DFT results

YAG (yttrium aluminum garnet) (No. 230), K in an interstitial position by DD-RSH-CAM (remark: a lower state may be missing; the carriers may be the host's own; the host's gap may be too wide; this method missed its lab check) -> E(+/0) - E_VBM 7.61 eV, E_CBM - E(+/0) 0.47 eV